DFT (r2SCAN) gives Sc11Ge10 (I4/mmm) an average QTAIM atomic volume of Sc of 11.9 Å³ and an average QTAIM atomic volume of Ge of 27.3 Å³.
r²SCAN+rVV10 predicts that CsGeTaS5 (P-1) has an average QTAIM atomic volume of Cs of 36.3 Å³, an average QTAIM atomic volume of Ge of 12.4 Å³, an average QTAIM atomic volume of Ta of 12.2 Å³ and an average QTAIM atomic volume of S of 29.3 Å³.
r²SCAN+rVV10 predicts that BaAlSbS4 (P2_1/m) has an average QTAIM atomic volume of Ba of 27.5 Å³, an average QTAIM atomic volume of Al of 4.9 Å³, an average QTAIM atomic volume of Sb of 23.8 Å³ and an average QTAIM atomic volume of S of 32.8 Å³.
DFT (r2SCAN) gives Ni3AuN (Pmmm) an average QTAIM atomic volume of Ni of 10.0 Å³, an average QTAIM atomic volume of Au of 18.3 Å³ and an average QTAIM atomic volume of N of 7.7 Å³.
DFT (r2SCAN) gives Sc2ZrFe4Si4 (Immm) an average QTAIM atomic volume of Sc of 10.4 Å³, an average QTAIM atomic volume of Zr of 14.5 Å³, an average QTAIM atomic volume of Fe of 13.5 Å³ and an average QTAIM atomic volume of Si of 18.3 Å³.
r²SCAN+rVV10 predicts that KAuPSe2S (C2/m) has an average QTAIM atomic volume of K of 21.6 Å³, an average QTAIM atomic volume of Au of 29.2 Å³, an average QTAIM atomic volume of P of 13.1 Å³, an average QTAIM atomic volume of Se of 29.6 Å³ and an average QTAIM atomic volume of S of 32.2 Å³.
DFT (r2SCAN) gives TaNb2AlB8 (P6/mmm) an average QTAIM atomic volume of Ta of 11.2 Å³, an average QTAIM atomic volume of Nb of 11.7 Å³, an average QTAIM atomic volume of Al of 4.3 Å³ and an average QTAIM atomic volume of B of 8.7 Å³.
r²SCAN+rVV10 gives C14H28Li4O20 (P-1) an average QTAIM atomic volume of Li of 3.2 Å³, an average QTAIM atomic volume of H of 2.4 Å³, an average QTAIM atomic volume of C of 8.3 Å³ and an average QTAIM atomic volume of O of 18.3 Å³.